Task: estimate the MACE-MPA-0 (machine-learned potential) result for Sr4Zn2SbP3 (Cm).
Answer: atomic volume 27 Å³/atom